crystal; symmetry; case; theory; remark; result
beta-Si3N4; P63/m; C on N's site next to Mg on Si's site, in its lowest form at each charge; r²SCAN; not checked against measurements; relaxation volume in charge state 0 9.6 Å^3
CCHCO on the (100) surface of iridium; -; -; rev-vdW-DF2; this method missed its lab check; energy of formation from CH₄(g), H₂O(g) and H₂(g) 3.40 eV